DFT results

r2SCAN+rVV10 run on otherwise clean AlN(10-10), reaction Al(CH3)3(g) + NH2* → NH(Al(CH3)2)* + CH4(g) (exchange with a surface group; the two bonds swap partners) at a surface Al atom, a neighbouring N bears H, 1.23 nm² cell finished: d(Al–N) at the TS (bond formed) = 1.87 Å, d(C–H) at the TS (bond formed) = 1.40 Å, d(Al–C) at the TS (bond cleaved) = 2.20 Å, d(N–H) at the TS (bond cleaved) = 1.39 Å, lower bound on the imaginary frequency of the transition state = 1358 1/cm